DFT results

Crystal & Space group & Method & Result \\
\hline
NiRh5Zn6 & Immm & r2SCAN meta-GGA & electron occupation of the 3d subshell per nickel atom 9.0; occupied Ni 3d band center relative to the Fermi level -1.28 eV; electron occupation of the 4d subshell per rhodium atom 8.7; occupied Rh 4d band center relative to the Fermi level -2.00 eV; electron occupation of the 3d subshell per zinc atom 10; occupied Zn 3d band center relative to the Fermi level -6.79 eV \\
Hf3V2Ga3 & P63/mcm & r2SCAN meta-GGA & bandgap calculated with spin–orbit coupling (SOC) 0.00 eV \\
Cr$_{9}$Fe$_{3}$O$_{19}$Sr & P6$_{3}$/mmc, no. 194 & r2SCAN+U & hole effective mass in the ab plane 9.0 m₀ \\
Ba$_{2}$CuS$_{3}$ & Immm, no. 71 & r2SCAN+rVV10 & heat of formation -1.69 eV per atom \\